DFT results

Within r2SCAN molecular dynamics, one impact of a neutral 25 eV Xe atom on clean (110)-oriented tungsten surface (impacting along the normal, in-plane distances 0.87 Å from the uppermost W and 0.84 Å from an W 2.1 Å below the top, at 0 K) (remark: not checked against measurements; one trajectory, not a mean) is found to have a N_broken (slab bonds, final) of 0.00.

One impact of a neutral 50 eV Ar atom on (2×1)-O phase on Mo(110), with half a monolayer of O in threefold hollow sites (incident along the normal, on a line that passes 0.97 Å from Mo 0.1 Å below the top and 1.70 Å from Mo at the top, slab at 0 K) was studied in RPBE molecular dynamics (remark: not checked against measurements; one trajectory, not a mean), where its count of broken slab bonds among the remaining atoms after relaxation equals 3 and its bond formation count in the slab between the remaining atoms, after relaxing equals 3.